Computed values

O in Pnnm / r2SCAN+D3(BJ) / computed electronic band gap 4.32 eV
Co4P4Se3S in R3, No. 146 / SCAN0 / computed electronic band gap 2.81 eV
Hg6ZnCd5Se4Te8 in Fmm2, No. 42 / HSE06 / computed electronic band gap 0.50 eV
manganese rhodium cobalt silicide MnRhCoSi in F-43m, No. 216, -3% biaxial strain in the (001) plane / LDA / computed electronic band gap 0.00 eV
ordered Ge0.125Si0.875 in Cm, No. 8 / PBEsol / computed electronic band gap 0.44 eV
Ti3MoC3N in R3m, No. 160, -2.25% biaxial strain in the (10-10) plane, other dimensions held / PBEsol / computed electronic band gap 0.00 eV
In4AlAs2Sb3 in Imm2, No. 44 / B1WC / computed electronic band gap 0.43 eV
ZrPd5Ga intermetallic in P4/mmm, No. 123, +1% uniaxial strain along [001] / PBEsol / computed electronic band gap 0.00 eV
NbSn3S2Se6 in P3m1, No. 156 / HSE06 / computed electronic band gap 0.00 eV
magnesium zinc aluminum oxide MgZnAl4O8 in Amm2, No. 38 / LDA / computed electronic band gap 4.11 eV
Au3AsS4 in Pmn21, No. 31 / r2SCAN / computed electronic band gap 0.27 eV
GaAl4PAs4 in Imm2, No. 44 / DD-RSH-CAM / computed electronic band gap 2.17 eV
Ge6SnSi3C6 in Pm, No. 6, +2% biaxial strain in the (001) plane / TASK / computed electronic band gap 0.54 eV
Pt10NiPd in Cm / PBEsol+DMFT / computed electronic band gap 0.00 eV
Na2ThF6 in Immm / HSE06 / computed electronic band gap 8.81 eV
Cu2ZnGeS4 in Ama2 / HSE06 / computed electronic band gap 1.58 eV; vs observed: Cu2ZnGeS4 (phase not stated): band gap 1.95 eV